- m-hafnium oxide, Ta–C defect pair (TaHf–CO): DFT-r2SCAN (remark: C_O–Ta_Hf(+7) may not be converged; the host may rearrange around C_O(+6); C_O(+6) may not be converged) binding energy (positive if they attract) (C_O(+6) + Ta_Hf(+1) → C_O–Ta_Hf(+7)) -1.98 eV
- monoclinic ZrO2 (P21/c), Ca on Zr's site next to Nb on Zr's site: DFT-r2SCAN binding energy (positive if they attract) (Ca_Zr(-2) + Nb_Zr(+1) → Ca_Zr–Nb_Zr(-1)) 0.54 eV, binding energy (positive if they attract) (Ca_Zr(-2) + Nb_Zr(0) → Ca_Zr–Nb_Zr(-2)) 0.14 eV, binding energy (positive if they attract) (Ca_Zr(-2) + Nb_Zr(-1) → Ca_Zr–Nb_Zr(-3)) -0.25 eV